DFT results

Q: What does r2SCAN+U give for CrMoO4 (space group C2/m, No. 12)?
A: The Gibbs free energy of OH adsorption is 0.27 eV, the O₂ evolution overvoltage is 0.42 V, the free energy change from *OH to *O is 1.49 eV and the abs(ΔG_O* − ΔG_OH* − 1.6 eV) is 0.11 eV.